DFT results

rutile TiO2, substitutional Y impurity at the Ti site (YTi), charge 0, spin 1/2, about C1 symmetry, nucleus: Ti with 6 O at 1.83 to 2.11 Å, 2.11 Å from the atom with the most spin; PBEsol on HSE06 geometries (remark: the sign means little, as η is near 1); e²qQ/h of ⁴⁷Ti: -18.8 MHz